## w-BN(11-20) surface, t_film = 6.4 Å
HSE06@PBE results
electron affinity: 2.29 eV
expt.: BN (cubic, F-43m): electron affinity -0.3 eV

## CsCl-type RbBr(110) surface (space group Pm-3m), t_film = 11.5 Å
PBE0@PBE results
electron affinity: 0.92 eV

## TiBrCl(100) surface (space group P4/nmm), t_film = 4.6 Å
GGA-PBE results
electron affinity: 3.23 eV

## Al2SeS (space group P-3m1), sheet, 1 layer
PBE+D3(BJ) results
remark: doubtful
electron affinity: 3.94 eV

## ordered BiSbSe1.5Te1.5 (space group C2/m), free-standing 2D crystal, number of layers: 2
PBE+D4 results
electron affinity: 4.63 eV

## TiVO4(010) surface (space group Pc), t_film = 9.1 Å
GGA-PBE results
electron affinity: 5.27 eV

## ilmenite NaSbO3(11-20) surface, t_film = 8.0 Å
optB88-vdW results
electron affinity: 5.22 eV

## ordered HgSe0.4Te0.6(11-20) surface (space group R3m), t_film = 9.2 Å
GGA-PBE results
electron affinity: 4.46 eV